Computed values

Formula; Symmetry; Method; Electronic density of states near the Fermi level (within about 0.2 eV) [states/eV per atom]; Mean Fermi velocity ⟨v_F⟩ [10⁵ m/s]; Spin polarisation near the Fermi level [%]; Maximum atom-resolved spin moment [Bohr magnetons]
Fe2CoPd; R3m; PBE; 0.920; 2.769; -65.39; 2.823